Simulation summary

1. amorphous InGaZnO4 (cooled at 3 K/ps), O atom (neighbours Ga at 1.81 Å (which has 4 O), Ga at 1.89 Å (4 O), In at 2.15 Å (6 O)), defect-free, quenched sample 5, 1 eV broadening, energy scale calibrated to ZnO's measured peak: r²SCAN with half a core hole (remark: not checked against measurements; a learned potential made the glass) O K-edge σ_abs at peak 1 of 3 1.00 Mb, absolute height of the 2nd of 3 peaks in the oxygen K-edge absorption spectrum 1.17 Mb, peak absorption cross section σ_peak at the oxygen K edge (3rd peak out of 3) 0.76 Mb
2. amorphous ternary oxide containing indium and zinc in a mole ratio of 2 to 1, mean spectrum of 8 random O atoms, melt-quench model no. 3, without defects, 1 eV smearing, energy calibration from the experimental ZnO peak position: r²SCAN with a full core hole (remark: not checked against measurements; a learned potential made the glass) height of the only peak in the O K-edge absorption cross-section 0.96 Mb